DFT results

LDA run on hexagonal Mg5In [P-62m, no. 189], +1.5% uniaxial strain along [0001], other dimensions held finished: energy relative to the unstrained cell = 0.989 meV/atom, uniaxial stress, positive in tension = 0.836 GPa